Task: estimate the LC-ωPBE-D3(BJ)/SMD//B3LYP-D4 with no outer waters result for the addition of NH3 to [Hg(NH3)4]²⁺ to form [Hg(NH3)5]²⁺ in aqueous solution (remark: the same calculation in ωB97M-V/SMD missed its lab check; the method's mean absolute error on like measurements is 8.8 log units).
Answer: log K for binding at 25 °C -2.4

Q: What does ωB97M-V/C-PCM//B3LYP-D4 with no outer waters give for the aqueous equilibrium [Ni(H2O)6]²⁺ + C7H5O2⁻ ⇌ [Ni(C7H5O2)(H2O)5]⁺ + H2O (ligand, in any protonation state: benzoate) (remark: the same calculation in ωB97M-V/SMD missed its lab check)?
A: The log K for binding at 25 °C is 13.0.

Task: estimate the r2SCAN-D4/SMD//B3LYP-D4 with no outer waters result for the reaction [Co(H2O)6]³⁺ + C2H3O2⁻ ⇌ [Co(C2H3O2)(H2O)5]²⁺ + H2O in aqueous solution (ligand, in any protonation state: acetate) (remark: the same calculation in ωB97M-V/SMD missed its lab check; the method's mean absolute error on like measurements is 8.8 log units).
Answer: log K for binding at 25 °C 19.6

Task: estimate the ωB97M-V/C-PCM//B3LYP-D4 with no outer waters result for the complex formation step C3H4N2 + [Au(H2O)4]³⁺ ⇌ [Au(C3H4N2)(H2O)3]³⁺ + H2O in aqueous medium (ligand, in any protonation state: pyrazole) (remark: the same calculation in ωB97M-V/SMD missed its lab check).
Answer: log K for binding at 25 °C 21.6

Q: What does ωB97M-V/SMD//B3LYP-D4 with no outer waters give for the solution-phase equilibrium C6H4N3⁻ + [Mn(H2O)6]²⁺ ⇌ [Mn(C6H4N3)(H2O)5]⁺ + H2O (solvent: water) (ligand, in any protonation state: benzotriazole) (remark: this method missed its lab check; the method's mean absolute error on like measurements is 8.1 log units; a structure keeps a stray imaginary mode)?
A: The log K for binding at 25 °C is 5.6 and the standard reaction Gibbs energy at 25 °C is -31.7 kJ/mol.

Q: What does ωB97M-V/SMD//B3LYP-D4 with 12 explicit outer waters give for the binding of HO2⁻ to [Al(HO2)2(H2O)4]⁺ in water to form [Al(HO2)3(H2O)3] and H2O (ligand, in any protonation state: peroxide) (remark: this method missed its lab check; the method's mean absolute error on like measurements is 1.8 log units)?
A: The log K for binding at 25 °C is 4.9 and the standard reaction Gibbs energy at 25 °C is -28.0 kJ/mol.

Task: estimate the r2SCAN-D4/SMD//B3LYP-D4 with 12 explicit outer waters result for the reaction [Al(H2O)6]³⁺ + C2F3O2⁻ ⇌ [Al(C2F3O2)(H2O)5]²⁺ + H2O in aqueous solution (ligand, in any protonation state: trifluoroacetate) (remark: the same calculation in ωB97M-V/SMD missed its lab check; the method's mean absolute error on like measurements is 1.9 log units).
Answer: log K for binding at 25 °C 2.4

Task: estimate the PBE0-D3(BJ)/SMD//B3LYP-D4 with 12 explicit outer waters result for the displacement of 2 H2O from [Cd(H2O)7]²⁺(aq) by C2H3O2⁻(aq) to form [Cd(C2H3O2)(H2O)5]⁺(aq) (ligand, in any protonation state: acetate) (remark: the same calculation in ωB97M-V/SMD missed its lab check; the method's mean absolute error on like measurements is 2.2 log units).
Answer: log K for binding at 25 °C 5.0

Q: What does PBE0-D3(BJ)/SMD//B3LYP-D4 with 12 explicit outer waters give for the aqueous equilibrium [Au(H2O)4]³⁺ + C6H4N3⁻ ⇌ [Au(C6H5N3)(OH)(H2O)2]²⁺ + H2O (ligand, in any protonation state: benzotriazole) (remark: the same calculation in ωB97M-V/SMD missed its lab check; the method's mean absolute error on like measurements is 2.2 log units)?
A: The log K for binding at 25 °C is 18.6.

Task: estimate the r2SCAN-D4/SMD//B3LYP-D4 with 12 explicit outer waters result for the aqueous equilibrium [Pb(H2O)6]²⁺ + C6H5O7³⁻ ⇌ [Pb(C6H5O7)(H2O)2]⁻ + 4 H2O (ligand, in any protonation state: citrate) (remark: the same calculation in ωB97M-V/SMD missed its lab check; the method's mean absolute error on like measurements is 1.9 log units).
Answer: log K for binding at 25 °C 11.8

Q: What does PBE0-D3(BJ)/SMD//B3LYP-D4 with no outer waters give for the equilibrium [FeF3(H2O)3](aq) + F⁻(aq) ⇌ [FeF4(H2O)2]⁻(aq) + H2O (remark: the same calculation in ωB97M-V/SMD missed its lab check; the method's mean absolute error on like measurements is 8.8 log units)?
A: The log K for binding at 25 °C is 15.6.

Q: What does PBE0-D3(BJ)/SMD//B3LYP-D4 with 12 explicit outer waters give for the aqueous equilibrium [Cu(NH3)2]⁺ + NH3 + H2O ⇌ [Cu(NH3)3(H2O)]⁺ (remark: the same calculation in ωB97M-V/SMD missed its lab check; the method's mean absolute error on like measurements is 2.2 log units)?
A: The log K for binding at 25 °C is 0.0.

Task: estimate the LC-ωPBE-D3(BJ)/SMD//B3LYP-D4 with no outer waters result for the solution-phase equilibrium H3SiO4⁻ + [Cu(H2O)6]²⁺ ⇌ [Cu(H3SiO4)(H2O)5]⁺ + H2O (solvent: water) (ligand, in any protonation state: silicate) (remark: the same calculation in ωB97M-V/SMD missed its lab check; the method's mean absolute error on like measurements is 8.8 log units).
Answer: log K for binding at 25 °C 12.8

Q: What does r2SCAN-D4/SMD//B3LYP-D4 with 12 explicit outer waters give for the binding of C6H4N3⁻ to [Au(H2O)2]⁺ in water to form [Au(C6H4N3)(H2O)] and H2O (ligand, in any protonation state: benzotriazole) (remark: the same calculation in ωB97M-V/SMD missed its lab check; the method's mean absolute error on like measurements is 1.9 log units)?
A: The log K for binding at 25 °C is 13.7.

Task: estimate the ωB97M-V/C-PCM//B3LYP-D4 with no outer waters result for the aqueous equilibrium [Cu(H2O)4]⁺ + C2H2O2S²⁻ ⇌ [Cu(C2H2O2S)(H2O)2]⁻ + 2 H2O (ligand, in any protonation state: thioglycolate) (remark: the same calculation in ωB97M-V/SMD missed its lab check).
Answer: log K for binding at 25 °C 20.3

Task: estimate the PBE0-D3(BJ)/SMD//B3LYP-D4 with 12 explicit outer waters result for the aqueous equilibrium [Ni(C3H4N2)(H2O)5]²⁺ + C3H4N2 ⇌ [Ni(C3H4N2)2(H2O)4]²⁺ + H2O (ligand, in any protonation state: imidazole) (remark: the same calculation in ωB97M-V/SMD missed its lab check; the method's mean absolute error on like measurements is 2.2 log units).
Answer: log K for binding at 25 °C 4.8

Task: estimate the ωB97M-V/SMD//B3LYP-D4 with 12 explicit outer waters plus a DLPNO-CCSD(T) correction found without them result for the reaction [Co(H2O)6]³⁺ + H3SiO4⁻ ⇌ [Co(H3SiO4)(H2O)5]²⁺ + H2O in aqueous solution (ligand, in any protonation state: silicate) (remark: the same calculation in ωB97M-V/SMD missed its lab check; the method's mean absolute error on like measurements is 2.3 log units).
Answer: log K for binding at 25 °C 8.1

Task: estimate the DLPNO-CCSD(T)/CBS//B3LYP-D4 plus ωB97M-V/SMD solvation with no outer waters result for the reaction [Cu(H2O)4]⁺ + C7H5O2⁻ ⇌ [Cu(C7H5O2)(H2O)2] + 2 H2O in aqueous solution (ligand, in any protonation state: benzoate) (remark: the same calculation in ωB97M-V/SMD missed its lab check; the method's mean absolute error on like measurements is 9.5 log units).
Answer: log K for binding at 25 °C 8.5

Q: What does LC-ωPBE-D3(BJ)/SMD//B3LYP-D4 with no outer waters give for the solution-phase equilibrium C3H3N2⁻ + [Mn(H2O)6]²⁺ ⇌ [Mn(C3H4N2)(OH)(H2O)4]⁺ + H2O (solvent: water) (ligand, in any protonation state: pyrazole) (remark: the same calculation in ωB97M-V/SMD missed its lab check; the method's mean absolute error on like measurements is 8.8 log units)?
A: The log K for binding at 25 °C is 12.6.

Q: What does LC-ωPBE-D3(BJ)/SMD//B3LYP-D4 with no outer waters give for [Ag(H2O)5]⁺(aq) + C2H3N3(aq) ⇌ [Ag(C2H3N3)(H2O)2]⁺(aq) + 3 H2O (ligand, in any protonation state: 1,2,4-triazole) (remark: the same calculation in ωB97M-V/SMD missed its lab check; the method's mean absolute error on like measurements is 8.8 log units; a structure keeps a stray imaginary mode)?
A: The log K for binding at 25 °C is 6.5.

Q: What does r2SCAN-D4/SMD//B3LYP-D4 with no outer waters give for NH2OH binding to [Cu(H2O)6]²⁺ in water (giving [Cu(NH2OH)(H2O)5]²⁺ + H2O) (ligand, in any protonation state: hydroxylamine) (remark: the same calculation in ωB97M-V/SMD missed its lab check; the method's mean absolute error on like measurements is 8.8 log units)?
A: The log K for binding at 25 °C is 6.8.

Task: estimate the PBE0-D3(BJ)/SMD//B3LYP-D4 with 12 explicit outer waters result for the complex formation step C3H4N2 + [Fe(C3H4N2)(H2O)5]³⁺ ⇌ [Fe(C3H4N2)2(H2O)4]³⁺ + H2O in aqueous medium (ligand, in any protonation state: pyrazole) (remark: the same calculation in ωB97M-V/SMD missed its lab check; the method's mean absolute error on like measurements is 2.2 log units).
Answer: log K for binding at 25 °C 2.9

Task: estimate the LC-ωPBE-D3(BJ)/SMD//B3LYP-D4 with no outer waters result for the aqueous complexation of [Co(H2O)6]²⁺ by C6H5O7³⁻ yielding [Co(C6H5O7)(H2O)3]⁻ plus 3 H2O (ligand, in any protonation state: citrate) (remark: the same calculation in ωB97M-V/SMD missed its lab check; the method's mean absolute error on like measurements is 8.8 log units).
Answer: log K for binding at 25 °C 22.4

Task: estimate the ωB97M-V/SMD//B3LYP-D4 with no outer waters result for the solution-phase equilibrium H3SiO4⁻ + [Co(H2O)6]²⁺ ⇌ [Co(H3SiO4)(H2O)5]⁺ + H2O (solvent: water) (ligand, in any protonation state: silicate) (remark: this method missed its lab check; the method's mean absolute error on like measurements is 8.1 log units).
Answer: log K for binding at 25 °C 9.4 and standard reaction Gibbs energy at 25 °C -53.6 kJ/mol